First-principles data

a-ZrSiO$_{4}$, reaction Si-O + NH3 → Si-NH2 + H-O of one molecule with one Si-O bond, at one 1.67 Å bond picked for a low transition state, with the attacked Si bonded to 4 O, and the leaving O to 1 Si and 2 Zr at angles of 98° and 105° to the bond, at the transition state by r2SCAN+rVV10 (remark: a learned potential made the glass; other bonds change too; a higher saddle may lie on the way) → wavenumber of the imaginary mode with the remaining glass immobilised 463 cm^-1, distance between the attacked Si and the leaving O 2.90 Å, Si–N distance (attacked atom to the molecule's N) 1.77 Å, interatomic distance between the reacting molecule's N and the migrating H 1.35 Å, d(O_leaving–H_transferred) 1.15 Å
P-doped amorphous SiO2 (PSG) with eight Si atoms for every P atom (simulation cell Si$_{32}$P$_{4}$O$_{74}$), reaction P-O + CH3OH → P-OCH3 + H-O of one molecule with one P-O bond, at the transition state for a representative 1.56 Å P–O bond, attacked P coordinated by 4 O, leaving O by 1 P and 1 Si at 144° to the bond by r2SCAN+rVV10 (remark: the glass is a bond-switching model; the highest of 2 saddles; the H passes by way of another atom; a higher saddle may lie on the way) → wavenumber of the imaginary mode with the remaining glass immobilised 1209 cm^-1, distance between the attacked P and the leaving O 1.61 Å, P–O distance (attacked atom to the molecule's O) 1.98 Å, interatomic distance between the reacting molecule's O and the migrating H 1.17 Å, d(O_leaving–H_transferred) 3.38 Å
B/P co-doped amorphous silica (3 B and 2 P per 14 Si, Si$_{28}$B$_{6}$P$_{4}$O$_{75}$ supercell), reaction B-O + H2S → B-SH + H-O of one molecule with one B-O bond, single bond site chosen for a low-lying transition state (B–O, 1.37 Å), B attacked with 3 O bonded, O leaving with 1 B and 1 Si bonded at 127° to the bond, at the transition state by r2SCAN+rVV10 (remark: the glass is a bond-switching model) → wavenumber of the imaginary mode with the remaining glass immobilised 1023 cm^-1, distance between the attacked B and the leaving O 1.57 Å, B–S distance (attacked atom to the molecule's S) 2.10 Å, interatomic distance between the reacting molecule's S and the migrating H 1.62 Å, d(O_leaving–H_transferred) 1.23 Å
a-Y$_{2}$O$_{3}$, reaction Y-O + NH3 → Y-NH2 + H-O of one molecule with one Y-O bond, at the TS, representative 2.44 Å Y–O bond, attacked Y with 6 O neighbours, leaving O with 4 Y neighbours at 100°, 106°, 142° to the bond by r2SCAN+rVV10 (remark: a learned potential made the glass; other bonds change too; the attacked bond doesn't fully break) → wavenumber of the imaginary mode with the remaining glass immobilised 1064 cm^-1, distance between the attacked Y and the leaving O 2.69 Å, Y–N distance (attacked atom to the molecule's N) 2.48 Å, interatomic distance between the reacting molecule's N and the migrating H 1.30 Å, d(O_leaving–H_transferred) 1.24 Å
amorphous Si$_{44}$O$_{66}$ (SiOₓ, x = 1.5), reaction Si-Si + HCl → Si-Cl + H-Si of one molecule with one Si-Si bond, at the saddle point for a chosen 2.33 Å Si–Si bond whose attacked Si is bonded to 3 O and 1 Si and whose leaving Si is bonded to 1 O and 3 Si at 104°, 108° and 114° to it by r2SCAN+rVV10 (remark: the glass is a bond-switching model; other bonds change too) → wavenumber of the imaginary mode with the remaining glass immobilised 600 cm^-1, distance between the attacked and leaving Si atoms 2.67 Å, Si–Cl distance (attacked atom to the molecule's Cl) 2.82 Å, interatomic distance between the reacting molecule's Cl and the migrating H 1.80 Å, d(Si_leaving–H_transferred) 1.69 Å
a-GeSe, reaction Ge-Ge + H2 → Ge-H + H-Ge of one molecule with one Ge-Ge bond, at one 2.52 Å bond picked as typical, with the attacked Ge bonded to 4 Ge, and the leaving Ge to 2 Se and 2 Ge at angles of 85°, 114° and 120° to the bond, at the transition state by r2SCAN+rVV10 (remark: a learned potential made the glass; other bonds change too; the highest of 3 saddles) → wavenumber of the imaginary mode with the remaining glass immobilised 30 cm^-1, distance between the attacked and leaving Ge atoms 2.63 Å, Ge···H separation of the attacked centre and the guest molecule's attacking atom 2.52 Å, attacking hydrogen–transferred hydrogen separation 0.82 Å, d(Ge_leaving–H_transferred) 2.79 Å
hydrogenated amorphous silicon carbide (SiC:H) with 42% H (modelled as Si40C44H60), reaction Si-CH3 + CH3OH → Si-OCH3 + CH4 of one molecule with one Si-CH3 bond, at one 1.88 Å bond picked as typical, with the attacked Si bonded to 4 C, and the leaving C to 3 H and 1 Si at angles of 106°, 108° and 120° to the bond, at the transition state by r2SCAN+rVV10 (remark: the glass is a bond-switching model) → wavenumber of the imaginary mode with the remaining glass immobilised 921 cm^-1, distance between the attacked Si and the leaving C 2.34 Å, Si–O distance (attacked atom to the molecule's O) 1.86 Å, interatomic distance between the reacting molecule's O and the migrating H 1.07 Å, d(C_leaving–H_transferred) 1.53 Å
amorphous HfSiO4, reaction Hf-O + H2S → Hf-SH + H-O of one molecule with one Hf-O bond, at one 2.02 Å bond picked as typical, with the attacked Hf bonded to 6 O, and the leaving O to 3 Hf at angles of 113° and 147° to the bond, at the transition state by r2SCAN+rVV10 (remark: a learned potential made the glass; other bonds change too; the attacked bond doesn't fully break) → wavenumber of the imaginary mode with the remaining glass immobilised 434 cm^-1, distance between the attacked Hf and the leaving O 2.35 Å, Hf–S distance (attacked atom to the molecule's S) 2.73 Å, interatomic distance between the reacting molecule's S and the migrating H 1.41 Å, d(O_leaving–H_transferred) 1.46 Å
amorphous SiBCN with 8 at.% H (Si$_{28}$B$_{24}$N$_{54}$C$_{8}$H$_{10}$ model), reaction Si-C + CH3OH → Si-OCH3 + H-C of one molecule with one Si-C bond, transition structure for one typical scissile bond (originally 1.9 Å), attack at Si bearing 3 N and 1 C, leaving-group C attached to 2 B and 2 Si at 99°, 107° and 119° to the intact bond by r2SCAN+rVV10 (remark: the glass is a bond-switching model; other bonds change too; the highest of 2 saddles) → wavenumber of the imaginary mode with the remaining glass immobilised 765 cm^-1, distance between the attacked Si and the leaving C 2.10 Å, Si–O distance (attacked atom to the molecule's O) 1.82 Å, interatomic distance between the reacting molecule's O and the migrating H 1.32 Å, d(C_leaving–H_transferred) 1.29 Å
a-GeS$_{2}$, reaction Ge-S + HBr → Ge-Br + H-S of one molecule with one Ge-S bond, transition state for attack on a representative 2.22 Å Ge–S bond, attacked Ge coordinated by 4 S, leaving S by 2 Ge at 106° to that bond by r2SCAN+rVV10 (remark: a learned potential made the glass; the highest of 2 saddles) → wavenumber of the imaginary mode with the remaining glass immobilised 323 cm^-1, distance between the attacked Ge and the leaving S 2.33 Å, Ge–Br distance (attacked atom to the molecule's Br) 3.52 Å, interatomic distance between the reacting molecule's Br and the migrating H 2.40 Å, d(S_leaving–H_transferred) 1.37 Å
a-Nb$_{2}$O$_{5}$, reaction Nb-O + H2 → Nb-H + H-O of one molecule with one Nb-O bond, transition state for attack on a representative 1.89 Å Nb–O bond, attacked Nb coordinated by 7 O, leaving O by 2 Nb at 139° to that bond by r2SCAN+rVV10 (remark: a learned potential made the glass; other bonds change too; reducing the cations instead may be far more favourable; the attacked bond doesn't fully break) → wavenumber of the imaginary mode with the remaining glass immobilised 968 cm^-1, distance between the attacked Nb and the leaving O 2.10 Å, Nb···H separation of the attacked centre and the guest molecule's attacking atom 1.85 Å, attacking hydrogen–transferred hydrogen separation 0.99 Å, d(O_leaving–H_transferred) 1.20 Å
amorphous Si:H at 10 at.% H concentration (cell composition H$_{12}$Si$_{108}$), reaction Si-H + CH3OH → Si-OCH3 + H2 of one molecule with one Si-H bond, at one 1.5 Å bond picked as typical, with the attacked Si bonded to H at 1.50, Si at 2.38, Si at 2.39 and Si at 2.41 Å, and the leaving H to 1 Si, at the transition state by r2SCAN+rVV10 (remark: a learned potential made the glass) → wavenumber of the imaginary mode with the remaining glass immobilised 1276 cm^-1, distance between the attacked Si and the leaving H 1.75 Å, Si–O distance (attacked atom to the molecule's O) 1.84 Å, interatomic distance between the reacting molecule's O and the migrating H 1.14 Å, H(leaving)–H(transferred) distance 1.13 Å
a-Hf$_{2}$Si$_{2}$O$_{5}$N$_{2}$, reaction Si-N + HBr → Si-Br + H-N of one molecule with one Si-N bond, at one 1.75 Å bond picked for a low transition state and as typical, with the attacked Si bonded to 2 O and 2 N, and the leaving N to 3 Si at angles of 110° and 120° to the bond, at the transition state by r2SCAN+rVV10 (remark: a learned potential made the glass; other bonds change too; the attacked bond doesn't fully break; a higher saddle may lie on the way) → wavenumber of the imaginary mode with the remaining glass immobilised 727 cm^-1, distance between the attacked Si and the leaving N 1.79 Å, Si–Br distance (attacked atom to the molecule's Br) 3.27 Å, interatomic distance between the reacting molecule's Br and the migrating H 1.65 Å, d(N_leaving–H_transferred) 1.47 Å
Si$_{27}$C$_{18}$O$_{45}$H$_{54}$ model of porous organosilicate glass (SiCOH) with two methyls for every three silicon atoms, reaction Si-CH3 + H2S → Si-SH + CH4 of one molecule with one Si-CH3 bond, at the saddle point for cleavage of one 1.84 Å bond selected for a low-lying TS, attacked Si coordinated to 3 O and 1 C, departing C to 3 H and 1 Si at 111°, 111° and 112° relative to that bond by r2SCAN+rVV10 (remark: the glass is a bond-switching model) → wavenumber of the imaginary mode with the remaining glass immobilised 618 cm^-1, distance between the attacked Si and the leaving C 2.14 Å, Si–S distance (attacked atom to the molecule's S) 2.58 Å, interatomic distance between the reacting molecule's S and the migrating H 1.85 Å, d(C_leaving–H_transferred) 1.27 Å